First-principles data

| formula | symmetry | system | theory | remark | result | lab value |
|---|---|---|---|---|---|---|
| MgZnS2 | P-4m2 | -0.75% biaxial strain in the (001) plane | DFT-PBEsol | without LO-TO splitting | highest zone-center phonon 355 cm-1 | - |
| Ca2AlO4 | I4/mmm | - | vdW-DF | - | calculated band gap 0.0 eV | - |
| C6FI2N3O6 | C2 | -2% uniaxial strain along [001] | PET-MAD-S 1.6+D3(BJ) (machine-learned potential) | - | volume 16 Å³/atom | - |
| intermetallic PdCo₄ | I4/m | - | PET-OMat-S (machine-learned potential) | - | bulk modulus 166 GPa | - |
| V2CAs2 | R-3m | - | rev-vdW-DF2 | - | formation energy -0.4 eV/atom | - |
| ordered Ga₀.₅In₀.₅P₀.₇₅As₀.₂₅ | Cc | - | GW (G₀W₀@PBE) | - | calculated band gap 1.2 eV | - |
| ordered Sn₂.₅Si₀.₅C₂ | R3m | - | rev-vdW-DF2 | - | density of states within about 0.2 eV of the Fermi level 0.387 states/eV per atom | - |
| IrCo₃Ni₄Ge₄ (iridium cobalt nickel germanide) | P3m1 | - | DFT-r2SCAN | - | density of states within about 0.4 eV of the Fermi level 0.583 states/eV per atom; spin polarisation near the Fermi level -24.26 %; largest spin moment on one atom 1.471 μB | - |
| CuAlF₄ (copper aluminum fluoride) | P-43m | under an applied pressure of 4 GPa | DFT-PBEsol | - | electron effective mass 0.52 m_e | - |
| fluorite-type SiO2 | Fm-3m | - | DFT (LDA) | doubtful: it includes the strain energy of another functional's geometry | formation energy -2.1 eV/atom | SiO2 (α-quartz, P3121): formation enthalpy -911 kJ/mol (298 K) |
| CdAg₂SiSeTe₃ | P1 | P1 atomic arrangement with 42% mixed pairs | PET-OMAD-S (machine-learned potential) | - | transverse speed of sound in a polycrystal 1.581 km/s; elastic Debye temperature 172.2 K | - |
| Nb2MoTe6 | C2/m | -0.5% biaxial strain in the (100) plane | r²SCAN+D3(BJ) | - | lattice constant a 17.59 Å; lattice constant b 3.617 Å; lattice constant c 8.038 Å; density 7.304 g/cm³; mean distance to the nearest neighbour 2.721 Å; shortest distance from Nb to its first shell of neighbours 2.648 Å | - |
| Y₂Co₅As₂ (yttrium cobalt arsenide) | P4/mmm | - | DFT (LDA) | - | orbital moment of the most magnetic element 0.010 μB; Poisson's ratio (Hill average) 0.299; longitudinal speed of sound in a polycrystal 5.462 km/s; transverse speed of sound in a polycrystal 2.927 km/s; elastic Debye temperature 402.9 K | - |
| ErPdO₂ (erbium palladium oxide) | R-3m | - | mBEEF | doubtful | density of states within about 0.2 eV of the Fermi level 1.038 states/eV per atom; mean Fermi velocity 1.461 10⁵ m/s; spin polarisation near the Fermi level -85.35 % | - |
| Co5Si3 | Cmmm | - | SevenNet-l3i5 (machine-learned potential) | - | formation energy -0.5 eV/atom | - |
| ZnGaAlS₄ (zinc gallium aluminum sulfide) | I-4 | - | GLLB-SC | - | hole mass (harmonic mean over directions) 0.584 m_e | - |